Calculated properties

compound  symmetry  system  functional  remark  enthalpy of formation [eV/atom]  experimental value
ReNa2I6  R-3, No. 148  2D form, 1L nanosheet  DFT-LDA  doubtful: it includes the strain energy of another functional's geometry  -0.76  -
Hf5CN4  I4/m, No. 87  -  DFT (PBE)  -  -1.65  -
TiZrBa2O6  Pmm2, No. 25  -  DFT (PBE)  -  -3.19  -
HgZn3Te2Se2  Cm  -  DFT (PBEsol)  -  -0.40  -
Sn2TiS6  C2/m, No. 12  2D form, 1L nanosheet  PBE+D3(BJ)  -  -0.68  -
ordered Sn0.875Si0.125  I-42m, No. 121  -  DFT-LDA  -  0.06  -
TaTiS2  Imm2, No. 44  -  DFT (PBEsol)  doubtful: it includes the strain energy of another functional's geometry  -1.30  -
ordered MoSe0.5Te1.5  Pmm2, No. 25  -  DFT (PBE)  doubtful: it includes the strain energy of another functional's geometry  -0.29  -
Tl3SbS4  I-43m  -  PET-MAD-S 1.6 (machine-learned potential)  -  -0.42  -
Sb2Se2Te  R-3m, No. 166  2D form, 1L nanosheet  PBE+D3(BJ)  -  -0.12  -
WMo3  Immm  -  PET-MAD-S 1.6 (machine-learned potential)  -  0.00  -
AlCu2ScO4  P-3m1, No. 164  -  AM05  doubtful: it includes the strain energy of another functional's geometry  -2.12  -
PbSiCS  R3m  -  PBE+D3(BJ)  -  0.39  -
Ti2V4TaNbSi8  Amm2  -  AM05  doubtful: it includes the strain energy of another functional's geometry  -0.47  -
GaLu2Mg  Fm-3m, No. 225  -  SevenNet-0 (machine-learned potential)  -  -0.31  -
alpha-GeSe  -  2D form, 1L nanosheet  DFT-LDA  -  -0.13  -
YSc5N6  C2/m  -  DFT (PBE)  -  -1.85  -
L10 AgAu  P4/mmm  -  DFT (PBE)  -  -0.07  Ag0.5Au0.5 (alloy, Fm-3m): formation enthalpy = -0.95 kcal/mol (solid solution)
ordered Ta0.25Nb0.75C  Pm-3m, No. 221  -  r2SCAN meta-GGA  -  -0.70  -
Sr2CuO4  I4/mmm  -  r2SCAN meta-GGA  -  -2.05  -
ThSb2  P4/nmm, No. 129  -  r2SCAN meta-GGA  -  -0.93  -
Pt3Se4Te2  C2/m, No. 12  -  r²SCAN+rVV10  doubtful: it includes the strain energy of another functional's geometry  -0.41  -
ordered TiSi0.5Ge1.5  P2/c, No. 13  -  PET-OMat-S (machine-learned potential)  -  -0.44  -
ordered In0.75Ga0.25P  P-43m, No. 215  -  DFT (PBE)  -  -0.26  -